Computed values

With HSE06 on r²SCAN geometries, we obtain for an O atom (of a hydroxyl; neighbours In at 2.12 Å (which has 4 O), In at 2.41 Å (6 O), In at 2.58 Å (5 O); H at 1.006 Å; 1.01 Å from the defect) at an O vacancy holding two H (charge +2; as one H on metal and a hydroxyl; the missing O was bonded to 2 Ga and 1 Zn; nearest metals Ga at 1.9 Å, Ga at 1.9 Å, Zn at 2.6 Å, In at 3.6 Å and Ga at 3.8 Å) in low-density a-InGaZnO4 model with ρ = 5.24 g·cm⁻³ (remark: such values missed their lab check; a learned potential made the glass) a ¹⁷O quadrupolar coupling constant C_Q of -3.85 MHz and a ηQ of 0.68.